Calculated properties

| Formula | System | Theory | Remark | Molecular adsorption energy (negative if bound) [eV] |
|---|---|---|---|---|
| methyl-terminated amorphous SiO2 with residual OH (2.8 Si-CH3 and 1.4 OH per nm²), a model of SiOCH | MoF6 adsorbed, surface cell area 1.45 nm² | optB88-vdW//r2SCAN+rVV10 | not checked against measurements; one patch of a glass that a learned potential made; the slab may have a lower form | -0.63 |